O vacancy with added S near the amorphous SiO₂/amorphous InGaZnO₄ interface, a-InGaZnO₄ side of interface 1, d = 0.8 Å | HSE06 (remark: one site in one model; one charge is only metastable; the passivant doesn't stay bonded at the defect; includes a wider rearrangement of the stack; an unsure charge correction; its depth differs with its charge; this method missed its lab check) | Fermi level above the amorphous InGaZnO₄ VBM at which charge states +6 and +5 have equal formation energy 4.39 eV